Computed values

gas-phase reaction AsEt3 → AsEt2 + Et by PBE0-D3(BJ) => d(As-C) to the leaving ligand in the reactant 1.973 Å, Wiberg-Mayer bond order to the leaving group (total) 0.96, relaxed force constant of the cleaved bond, before cleavage 236 N/m, net charge on the dissociating ligand in the undissociated reactant from Bader analysis -0.28 e, unrelaxed electronic dissociation energy 299 kJ/mol